Simulation summary

Crystal, Case, Theory, Mean length of its O-Zr bonds to the surface (before the kick) [Å], Initial Bader charge of the O recoil atom [e], Mean Bader charge ⟨q_Zr⟩ of its bonding partners before the recoil [e]
"fluorinated monoclinic ZrO2(001), with 7.5 bridging F per nm²", "recoil ejection of O from the surface, kick along the outward normal to the O atom, which has 2 O-Zr bonds to the surface and lies 0.22 Å below the highest atom, 1.07 nm² cell at 0 K", r2SCAN, 1.96, -1.17, 2.67